Calculated properties

AuPdNiGa [Pmmm]
functional: DFT-PBEsol
remark: doubtful: it relaxed to a cell whose proportions differ from the given one's by over 8%
ΔE$_{f}$: -0.34 eV per atom

Al2 Co1 O8 S1 [#65], +1.6% biaxial strain in the (001) plane
functional: PET-OMat-S (machine-learned potential)
V/N: 8.9 Å3/atom

ordered Mg$_{0.5}$Hg$_{0.5}$S$_{0.875}$Se$_{0.125}$ [#156]
functional: DFT-PBEsol
hole effective mass m$_{h}$* harmonically averaged over directions: 0.289 m0

Ga3 Ge2 O14 Sr3 Ta1 [#150]
functional: SevenNet-0+D3(BJ) (machine-learned potential)
ΔE$_{f}$: -2.48 eV per atom

Br3 Fe2 N3 P2 [#1]
functional: rVV10
ΔE$_{f}$: -0.08 eV per atom

rhombohedral LaFeO3 [R-3c], -2% uniaxial strain along [11-20]
functional: DFT-r2SCAN
mean strain normal to the load axis: 0.579 %

Br2 Cl4 H1 Os1 [#12], -3% biaxial strain in the (100) plane, other dimensions held
functional: r2SCAN+D3(BJ)
net spin moment: 0.38 Bohr magnetons per atom

Bi2 O6 U1 [#164], +1% biaxial strain in the (0001) plane
functional: DFT-r2SCAN
lattice constant a: 3.940 angstrom
lattice parameter c: 9.389 angstrom
calculated density: 9.893 g/cm³
⟨d$_{NN}$⟩: 2.199 angstrom
shortest center-to-vertex distance in the U coordination polyhedron: 1.979 angstrom
longest center-to-vertex distance in the U coordination polyhedron: 1.979 angstrom

Ni3Al [I4/mmm]
functional: EAM (force field)
G$_{H}$: 43.03 GPa
Young's modulus E in the Hill approximation: 114.5 GPa
elastic modulus C$_{11}$: 141.5 GPa
elastic modulus C$_{12}$: 95.36 GPa
elastic modulus C$_{13}$: 97.91 GPa
elastic modulus C$_{33}$: 151.1 GPa
experimental value: Ni3Al (L1_2, Pm-3m): shear modulus 77.8 GPa, Young's modulus 203.1 GPa

As1 Sb2 Se1 Y4 [#65]
functional: DFT-HSE06
remark: doubtful: it includes the strain energy of another functional's geometry
E − E(P2/m ordering): 14.42 meV/atom

Co8Ag [I4/mmm], on the lattice of Ir8Ag
functional: DFT-r2SCAN
average DOS within approximately ±0.2 eV of the Fermi level: 0.981 states/eV per atom
near-E$_{F}$ spin polarization: -70.82 %
maximum site-projected spin moment: 2.096 μB

As1 Ge1 La4 Se2 [#10]
functional: DFT-PBEsol
ΔE$_{f}$: -1.65 eV per atom

C1 Fe6 Ge2 [#189]
functional: PBEsol+SOC
calculated bandgap energy: 0.00 eV

Hf2NbMo3 [R-3m], -2% biaxial strain in the (0001) plane
functional: PBEsol+D3(BJ)
average DOS within approximately ±0.2 eV of the Fermi level: 0.582 states/eV per atom
strain energy: 15.51 meV/atom
⟨σ$_{∥}$⟩ (tension positive): -7.284 GPa

ordered PbS$_{0.25}$Se$_{0.5}$Te$_{0.25}$ [#74], Imma order with 46% unlike pairs
functional: DFT-PBEsol
V/N: 29.0 Å3/atom

Cl4 H2 Sn2 [#14], at 0.5 GPa
functional: DFT (LDA)
calculated E$_{g}$^dir: 3.271 eV

rhombohedral BiAlO$_{3}$ [#161], +2% biaxial strain in the (10-10) plane, other dimensions held
functional: GW (G0W0@HSE06)
remark: doubtful: the step to a band edge, which was taken from another method's bands, may not hold here
calculated bandgap energy: 4.34 eV

Au1 Rh1 Ta1 [#107]
functional: N12
average DOS within approximately ±0.2 eV of the Fermi level: 0.581 states/eV per atom
average electron speed at the Fermi level: 3.621 10⁵ m/s

Cd1 Fe4 Ta1 [#216]
functional: PBEsol+SOC
net spin moment: 1.07 Bohr magnetons per atom

Zn2GePbAs4 [I-42m]
functional: mBEEF
remark: doubtful: it includes the strain energy of another functional's geometry
ΔE$_{f}$: -0.16 eV per atom

Al1 Pd4 U1 [#216]
functional: rVV10
remark: doubtful: a missing or small moment may come from starting with too little spin, or none
ΔE$_{f}$: -0.35 eV per atom

La4IrSeS2 [P2/m]
functional: PET-OMAD-S (machine-learned potential)
G$_{H}$: 15.82 GPa
Young's modulus E in the Hill approximation: 44.60 GPa
Hill-averaged Poisson ratio: 0.410
polycrystalline longitudinal sound velocity: 3.799 km/s
aggregate shear-wave velocity V$_{S}$: 1.486 km/s
Debye temperature (elastic): 169.7 K

Ni3 Pt1 Se6 [#146]
functional: MS1
average DOS within approximately ±0.2 eV of the Fermi level: 0.538 states/eV per atom

Cd6 W1 [#225]
functional: DFT-r2SCAN
average DOS within approximately ±0.2 eV of the Fermi level: 0.532 states/eV per atom
G$_{H}$: 37.38 GPa
Young's modulus E in the Hill approximation: 98.17 GPa
elastic modulus C$_{11}$: 116.7 GPa
elastic modulus C$_{12}$: 73.04 GPa
elastic modulus C$_{44}$: 53.58 GPa

C3F6 [P-1]
functional: HSE06+D3(BJ)
wavenumber of the lowest-lying optical phonon at the Brillouin zone centre (negative if imaginary): 24.71 cm-1

Ag3 La1 O4 [#223]
functional: TM
ΔE$_{f}$: -1.17 eV per atom

Al2 Ge1 N4 Zn1 [#121]
functional: DD-r2SCANH
calculated E$_{g}$^dir: 4.797 eV

Cs2 F6 Fe1 Rb1 [#87]
functional: DFT-r2SCAN
net spin moment: 0.50 Bohr magnetons per atom

Eu1 Pt1 [#63]
functional: optPBE-vdW
remark: doubtful: the average over energy may be far from the value at the Fermi level itself, and can even change the other way
average DOS within approximately ±0.2 eV of the Fermi level: 4.028 states/eV per atom

N [P42/mnm]
functional: rev-vdW-DF2
total-energy difference E − E_P63/mmc: -9.60 meV/atom

Ga2 Ni1 Ru3 [#164]
functional: DFT-r2SCAN
calculated density: 10.64 g/cm³
⟨d$_{NN}$⟩: 2.533 angstrom
lattice constant a: 4.189 angstrom
lattice parameter c: 5.151 angstrom
mean bond length between the Ru site and its 14 nearest neighbours: 2.739 angstrom

scandium tantalate (ScTaO$_{4}$) [#4], +1.5% shear strain between [100] and [010]
functional: DFT-PBEsol
remark: doubtful
hole effective mass m$_{h}$* harmonically averaged over directions: 3.381 m0